| Formula | Symmetry | Functional | Effective mass of electrons [m_0] |
|---|---|---|---|
| K₈Au₄P₂BiSb | Imm2, #44 | DFT (LDA) | 0.34 |